Simulation summary

Q: What does rev-vdW-DF2 give for the dissociation step SiC(CH₃)(NCH₃)₂(ad) → MeC(NMe)2(ad) + Si(ad) on Ir(111) (Me-amd: N,N'-dimethylacetamidinate) (remark: this method missed its lab check; no saddle was found on the path)?
A: The E_max(proposed path) − E(adsorbed reactant) is 0.00 eV.

Task: estimate the optB88-vdW//rev-vdW-DF2 result for the reaction SiHF* → SiF* + H* on Si-terminated hexagonal MoSi2(10-11) (remark: the same calculation in rev-vdW-DF2 missed its lab check; an earlier saddle may be higher; no saddle was found on the path).
Answer: E_max(proposed path) − E(adsorbed reactant) 0.22 eV